Calculated properties

amorphous InGaZnO4 of low density (5.53 g/cm³), O atom (bonded to 2 In and 1 Ga; 3.79 Å from the defect) at an O vacancy holding one H (charge -1; as H on metal; the missing O was bonded to 4 In; nearest metals In at 1.9 Å, In at 2.0 Å, In at 2.5 Å, In at 2.7 Å and Ga at 3.6 Å) by DFT (r2SCAN) (remark: not checked against measurements; a learned potential made the glass; metals trap two of the electrons, and in HSE06 such forms are almost never as stable as charge +1; includes a lasting rearrangement of the glass; without the cell's charged background, about 0.2 eV higher per unit of positive charge; with the core hole its sign may differ) -> initial-state O 1s core-level binding energy shift relative to the O average in the defect-free film 0.22 eV, ΔEB(O 1s, initial state) with respect to the same site in the defect-free cell 0.07 eV
Ga₂O₃ in the amorphous phase, O atom (bonded to 3 Ga; 2.47 Å from the defect) at an O vacancy holding one H (charge +1; as H on metal; the missing O was bonded to 3 Ga; nearest metals Ga at 1.7 Å, Ga at 1.8 Å, Ga at 2.4 Å, Ga at 3.0 Å and Ga at 3.1 Å) by DFT (r2SCAN) (remark: not checked against measurements; a learned potential made the glass; includes a lasting rearrangement of the glass; without the cell's charged background, about 0.2 eV higher per unit of positive charge; with the core hole its sign may differ) -> initial-state O 1s core-level binding energy shift relative to the O average in the defect-free film 0.29 eV, ΔEB(O 1s, initial state) with respect to the same site in the defect-free cell 0.10 eV
amorphous In-Ga-Zn oxide (In:Ga:Zn = 1:3:2), O atom (bonded to 1 In and 3 Zn; 3.08 Å from the defect) at an O vacancy holding two H (charge +2; as one H on metal and a hydroxyl; the missing O was bonded to 2 Ga and 1 Zn; nearest metals Ga at 1.7 Å, Zn at 1.9 Å, Ga at 2.5 Å, Ga at 3.1 Å and In at 3.5 Å) by DFT (r2SCAN) (remark: not checked against measurements; a learned potential made the glass; without the cell's charged background, about 0.2 eV higher per unit of positive charge; with the core hole its sign may differ) -> initial-state O 1s core-level binding energy shift relative to the O average in the defect-free film -0.04 eV, ΔEB(O 1s, initial state) with respect to the same site in the defect-free cell -0.08 eV
amorphous In-Ga-Zn oxide (In:Ga:Zn = 2:2:1), O atom (bonded to 3 In and 1 Ga; 3.06 Å from the defect) at interstitial H (charge -1; as a hydroxyl; nearest metals Ga at 2.4 Å, In at 2.4 Å, Zn at 2.5 Å, Zn at 2.7 Å and In at 3.1 Å) by DFT (r2SCAN) (remark: not checked against measurements; a learned potential made the glass; metals trap two of the electrons, and in HSE06 such forms are almost never as stable as charge +1; includes a lasting rearrangement of the glass; without the cell's charged background, about 0.2 eV higher per unit of positive charge; with the core hole its sign may differ) -> initial-state O 1s core-level binding energy shift relative to the O average in the defect-free film 0.19 eV, ΔEB(O 1s, initial state) with respect to the same site in the defect-free cell 0.00 eV